Simulation summary

NaBa2RhO6 (space group Fm-3m)
functional: PBEsol
largest atomic moment: 0.60 μB
magnetisation: 0.00 T
size of the spin polarisation at Fermi level: 0.0 %
lead of parallel spins over the best other order: -47 meV per magnetic atom

Fe5GeTe2 (space group Cm)
functional: r2SCAN+rVV10
largest atomic moment: 3.06 μB
magnetisation: 0.00 T
size of the spin polarisation at Fermi level: 0.0 %
lead of parallel spins over the best other order: -14 meV per magnetic atom

Mn2FeZnN (space group P4/mmm)
functional: r2SCAN
largest atomic moment: 3.10 μB
size of the spin polarisation at Fermi level: 34 %

Gd2Au2Sn (space group P42/mnm)
functional: r2SCAN
remark: the magnetic order is undecided
largest atomic moment: 7.09 μB
magnetisation: 0.01 T
size of the spin polarisation at Fermi level: 4 %
lead of parallel spins over the best other order: -3 meV per magnetic atom